formula & system & functional & remark & net Al growth per cycle at 200 °C [atoms/nm²] & net Ni growth per cycle at 200 °C [atoms/nm²] \\
\hline
thermal ALD of NiAl on Al/Ni-terminated NiAl(110) from Ni(dmap)2, then Al(C2H5)3 & doses: 10 Pa for 2 s then 100 Pa for 10 s, with 5 s purges, dmap: 1-dimethylamino-2-propoxide & a mean-field microkinetic model on optB88-vdW//rev-vdW-DF2 (worse than guessing on published processes) & this model missed its lab check; growth from the precursor alone may be false; the model has no sink for the precursor's carbon, so any that stays limits growth; unlimited, CVD-like growth from an endless supply of gas, off the film's composition, with solid C favoured & 0.11 & 3.3 \\